Computed values

rocksalt lanthanum monophosphide (Fm-3m, No. 225), under biaxial strain of +2.4% in the (001) plane, other dimensions fixed
functional: DFT (PBE)
remark: without LO-TO splitting
top optical phonon: 165 cm⁻¹

hcp copper (P6₃/mmc, No. 194), (11-20)-plane biaxial strain: -2.4%
functional: DFT (PBE)
remark: doubtful
energy relative to the unstrained cell: 9.835 meV/atom

dimagnesium stannide (Mg₂Sn) (Fm-3m, No. 225), keeping the Mg₂Ge lattice
functional: SevenNet-0 (machine-learned potential)
bulk modulus: 79 GPa

MgY₄ScRh₂ (R-3m, No. 166)
functional: DFT (PBE)
density of states within about 0.2 eV of the Fermi level: 0.908 states/eV per atom

Co₃Cu₄Pt (P3m1, No. 156)
functional: DFT (PBEsol)
volume: 11.7 Å³ per atom

L11 NiCu
functional: WC
remark: doubtful
density of states within about 0.2 eV of the Fermi level: 0.841 states/eV per atom
spin polarisation near the Fermi level: -27.84 %

Sn₂CO₆ (C2, No. 5)
functional: PBE+rVV10L
remark: doubtful: it relaxed to a cell whose proportions differ from the given one's by over 8%
hole mass (harmonic mean over directions): 3.972 m_e

GdDy₂NbO₇ (Cmcm, No. 63)
functional: PBE+U
lattice constant a: 7.499 Å
lattice constant b: 10.58 Å
lattice constant c: 7.569 Å

yavapaiite-type BaGeP₂O₈ (C2/m, No. 12), under uniaxial strain of -3% in the [100] direction
functional: HSE06@PBE
calculated band gap: 6.44 eV

GaAl₂PAs₂ (P3m1, No. 156), external pressure of 0.5 GPa
functional: GW (G0W0@PBE)
calculated band gap: 1.72 eV

LaBi₂O₄Cl (P4/mmm, No. 123)
functional: PET-OMat-S (machine-learned potential)
remark: without LO-TO splitting
top optical phonon: 518 cm⁻¹

ZrSeTe, sheet, -1.5% biaxial strain in its plane
functional: DFT (PBEsol)
calculated band gap: 0.00 eV